Computed values

LaRh<sub>4</sub>As<sub>3</sub> in P4/mmm, no. 123 by r²SCAN -> magnetization M 0.0 Bohr magnetons per atom
K2FeVS4 in P4222 by r²SCAN -> E<sub>f</sub> -1.2 eV per atom
paratellurite (tellurium dioxide) by diffusion Monte Carlo on cohesion (with LDA's fixed nodes) -> DMC cohesive energy 3.48 eV per atom [expt.: cohesive energy = 3.57 eV per atom (heats of formation)]
CeNiGa in P-62m by r²SCAN -> cell volume per atom 18 Å^3/atom
Cs<sub>2</sub>MnO<sub>3</sub> in P2<sub>1</sub>/m, no. 11 by r²SCAN+U -> density 4.36 g/cm³
CoMoCl<sub>5</sub> in C222<sub>1</sub>, no. 20 by r²SCAN+U+rVV10 -> E<sub>f</sub> -1.1 eV per atom
Cs<sub>2</sub>LuReH<sub>6</sub> in Fm-3m, no. 225 by r²SCAN+rVV10 -> E<sub>f</sub> 0.1 eV per atom
LiGaSi<sub>2</sub>N<sub>4</sub> in I-4, no. 82 by r²SCAN -> E<sub>f</sub> -1.1 eV per atom
CsFeF<sub>4</sub> in I-42m, no. 121 by r²SCAN -> highest magnetic moment on any atom 3.78 Bohr magnetons, saturation magnetic polarisation J<sub>s</sub> 0.41 T, energy of the lowest non-ferromagnetic order relative to the ferromagnetic state 0.0 meV per magnetic atom
TlAgHgO<sub>2</sub> in C2/c, no. 15 by r²SCAN+rVV10 -> modulus of rigidity 12 GPa, Young's modulus (Y) 32 GPa
O3-potassium chromium disulfide, start: HSE06 by G0W0@HSE06 -> E<sub>g</sub> (G0W0/HSE06) 3.32 eV, G0W0/HSE06 lowest spin-allowed direct bandgap 3.56 eV, splitting between majority- and minority-spin conduction band edges in HSE06-based G0W0 0.26 eV, VBM exchange splitting ΔE<sub>ex</sub> (G₀W₀/HSE06) 0.15 eV
CsGaS<sub>2</sub>-mC16 by r²SCAN -> density 3.51 g/cm³, atomization energy per atom 3.61 eV per atom